Calculated properties

Task: estimate the DFT-r2SCAN result for monoclinic lanthanum yttrium oxide (LaY3O6) (C2, No. 5).
Answer: maximum phonon frequency 603 cm⁻¹, maximum ωLO(Γ) 603 cm⁻¹, mean phonon frequency 302 cm⁻¹, ΘD from the first moment of the phonon DOS 578 K, largest phonon band gap 33 cm⁻¹ and zero-point energy 56.1 meV/atom

Q: What does DFT-HSE06 give for the S 2p3/2 core level of WMoS4 (Amm2)?
A: The core-level-to-VBM binding energy difference is 161.77 eV.

Task: estimate the DFT-r2SCAN result for orthorhombic lanthanum magnesium vanadium nitride (LaMg2VN4) (Pmn2_1, No. 31) (temp. 600 K).
Answer: phonon frequency below which 50% of the heat is carried for a grain size of 100 nm 66 cm⁻¹ and phonon frequency below which 90% of the heat is carried for a grain size of 100 nm 296 cm⁻¹

Task: estimate the r2SCAN+rVV10 and r2SCAN result for tetragonal ordered Hg0.5Cd0.5S (I-42d, No. 122).
Answer: effective LO phonon energy ħω_LO 26 meV

Q: What does DFT-r2SCAN give for orthorhombic SrAg intermetallic (Pnma, No. 62)?
A: The TCR at 300 K is 0.34 % per K, the ρ(77 K) is 4.2 micro-ohm cm, the ρ_wire (8 nm, 300 K, best of three axes) is 28 micro-ohm cm, the 300 K current-weighted mean free path of conduction electrons is 12 nm, the Drude scattering time τ at 300 K is 21 fs and the electronic heat conductivity λe at 300 K by the Wiedemann–Franz–Lorenz law is 38 W/(m K).

Task: estimate the DFT-r2SCAN result for antiferrodistortive STO.
Answer: 1D RMS atomic displacement (O, 0 K) 5.9 pm, 1D RMS atomic displacement (O, 300 K) 8.7 pm, 1D RMS atomic displacement (Ti, 0 K) 3.9 pm, 1D RMS atomic displacement (Ti, 300 K) 6.7 pm, 1D RMS atomic displacement (Sr, 0 K) 4.1 pm and 1D RMS atomic displacement (Sr, 300 K) 8.2 pm

Q: What does DFT-r2SCAN give for monoclinic BiGa2BO6 (C2/c, No. 15) (remark: has imaginary modes)?
A: The optical dielectric constant is 4.10, the index of refraction is 2.03, the Δn is 0.091, the normal-incidence reflectance below the band gap is 0.115, the electronic dipole polarizability is 14.7 Å³ per formula unit and the highest polar LO phonon frequency is 1102 cm⁻¹.

Task: estimate the DFT-r2SCAN result for tetragonal aluminum titanium nitride (AlTiN2) (P4/mmm, No. 123).
Answer: free-carrier plasma frequency 6.0 eV, rms Fermi velocity 0.70 ×10⁶ m/s, ω_log 33 meV, root-mean-square phonon energy ħω_2 weighted by electron–phonon coupling 43 meV, Eliashberg function moment 2∫ω α²F(ω) dω 910 meV² and phonon energy ħω where cumulative λ(ω) reaches λ/2 30 meV